Calculated properties

When YMnIrSi₂ (#119) is calculated with r2SCAN meta-GGA, the calculated band gap including spin-orbit coupling is 0.00 eV. We ran r2SCAN meta-GGA on Cu₂HgF₄ (#15) and found that its calculated band gap including spin-orbit coupling is 0.00 eV. When TiTa₄Se₈ (#194) is calculated with r2SCAN meta-GGA, the calculated band gap including spin-orbit coupling is 0.00 eV. We ran r2SCAN meta-GGA on Ag₆Au₂Sb (#71) and found that its calculated band gap including spin-orbit coupling is 0.00 eV. We ran r2SCAN meta-GGA on Sc₂Zr₄Sn₃C₃ (#15) and found that its calculated band gap including spin-orbit coupling is 0.00 eV. In the lab, Y6Si2.5S14 (alloy, hexagonal, P63) shows a band gap of 2.4 eV. When Y₁₂Si₅S₂₈ (#1) is calculated with HSE06 hybrid DFT, the calculated band gap including spin-orbit coupling is 2.68 eV. We ran r²SCAN+rVV10 on Ta2S8I (I422) and found that its calculated band gap including spin-orbit coupling is 0.00 eV. When Pd5SnTe2 (I4/mmm) is calculated with HSE06 hybrid DFT, the calculated band gap including spin-orbit coupling is 0.00 eV. We ran r2SCAN meta-GGA on Ti₂InSn (#123) and found that its calculated band gap including spin-orbit coupling is 0.00 eV. We ran r2SCAN meta-GGA on Cu₂PtAl (#216) and found that its calculated band gap including spin-orbit coupling is 0.00 eV. When AmIrIn (P-62m) is calculated with r2SCAN meta-GGA, the calculated band gap including spin-orbit coupling is 0.00 eV. When SrLa₂SnC (#123) is calculated with HSE06 hybrid DFT, the calculated band gap including spin-orbit coupling is 0.00 eV. When Na₄In₃GaS₈ (#166) is calculated with HSE06 hybrid DFT, the calculated band gap including spin-orbit coupling is 2.37 eV. When BaPt₄Al₆ (#187) is calculated with r2SCAN meta-GGA, the calculated band gap including spin-orbit coupling is 0.00 eV. We ran HSE06 hybrid DFT on ScPd2Sb (I4/mmm) and found that its calculated band gap including spin-orbit coupling is 0.00 eV. We ran HSE06 hybrid DFT on GaAl₂B₂₈ (#1) and found that its calculated band gap including spin-orbit coupling is 0.12 eV.